DFT results

the W(CO)₆ adsorption complex on an amorphous SiO₂ surface carrying Si-CH₃ groups (4.1 groups/nm²) (0.69 intact molecules per nm²) was studied in RPBE-D3//r²SCAN+rVV10 (remark: not checked against measurements; one small patch, and a learned potential made the glass), where its E_ads (negative for stable adsorption) equals -0.58 eV.

CH₂NH on Ru(101̄1) was studied in detailed balance with unit sticking on optB88-vdW//rev-vdW-DF2 (remark: the same calculation in rev-vdW-DF2 missed its lab check on binding energies), where its lg(k_des/s⁻¹) at T = 200 °C equals -6.5, its lg(k_des/s⁻¹) at T = 300 °C equals -2.3 and its lg(k_des/s⁻¹) at T = 400 °C equals 0.7.

Within HSE06 on r²SCAN geometries, amorphous Al₂O₃ with one added Li atom (charge +1, Fermi level at the gap centre, ⟨lowest-energy site⟩ averaged over the simulation cells) (remark: not checked against measurements; a learned potential made the glass) is found to have an insertion energy relative to an isolated Li atom of -3.93 eV.

A fluorine–vacancy defect pair (FO–VSn) in cassiterite (stannic oxide) (charge -2, spin 1/2, about C1 symmetry, nucleus: O with 2 Sn at 2.07 to 2.10 Å, with the most spin) was studied in PBEsol on HSE06 geometries, where its ¹⁷O A_iso equals -22.5 MHz, its ¹⁷O dipolar hyperfine coupling T (A∥ = a_iso + 2T) equals -95.3 MHz, its CQ(¹⁷O) equals -8.32 MHz and its local spin population from Voronoi analysis equals 0.661 electrons.

A W atom (bonded to 1 H at 1.97 Å, 2 O at 2.00 to 2.60 Å and 6 W at 2.68 to 3.29 Å; bonded to the added H; in the electrode's outer plane that the polarization points towards) at H on O's site (1.1 Å outside the electrode's outer plane that the polarization points towards) in a stack of W(001)/orthorhombic Hf₀.₅Zr₀.₅O₂/W(001) stack with 6.0 extra O atoms per nm² was studied in LAK ΔSCF on r²SCAN geometries (remark: atoms' shifts narrowly missed their lab check; one small model of the interface; the stack has a lower, rebuilt form; includes a wider rearrangement of the stack), where its ΔBE (W 4f, same atom, with defect minus without) equals 0.04 eV.

Within harmonic transition-state theory on r²SCAN+rVV10//rev-vdW-DF2, the reaction Al(N(CH3)2)2(Me-amd)* → Al(N(CH3)2)2* + Me-amd* on Al-terminated RuAl(100) (Me-amd: N,N'-dimethylacetamidinate) (remark: the same calculation in rev-vdW-DF2 missed its lab check on barriers; the saddle is mainly another motion than the bond's breaking) is found to have a base-10 logarithm of the forward reaction rate constant in s⁻¹ at 200 °C of 4.7, a base-10 logarithm of the forward reaction rate constant in s⁻¹ at 300 °C of 6.3, a base-10 logarithm of the forward reaction rate constant in s⁻¹ at 400 °C of 7.5, a lg(k_rev/s⁻¹) at 300 °C, site-normalised, unit coverages of 3.4 and a base-10 logarithm of the reactive sticking coefficient at 300 °C of 0.0.

gaseous Rh(hfac) (name: (hexafluoroacetylacetonato)rhodium) was studied in ωB97M-V//ωB97X-D3(BJ) (remark: spin-contaminated), where its Rh 4d character of the added electron's orbital in the geometry-optimised anion equals 86 %, its Rh 5s character of the added electron's orbital in the geometry-optimised anion equals 11 % and its rms radius of the anion orbital holding the extra electron after geometry relaxation equals 1.2 Å.

An O atom (bonded to 1 In, 1 Ga and 1 Zn; 3.62 Å from the defect) at an O vacancy (charge 0; the missing O was bonded to 2 In, 1 Ga and 1 Zn; nearest metals Zn at 1.5 Å, Ga at 1.6 Å, In at 2.3 Å, In at 2.6 Å and Zn at 3.8 Å) in InGaZnO₄ in a low-density amorphous state at 5.53 g/cm³ was studied in HSE06 on r²SCAN geometries (remark: such values missed their lab check; a learned potential made the glass), where its ¹⁷O quadrupolar coupling constant C_Q equals -4.10 MHz.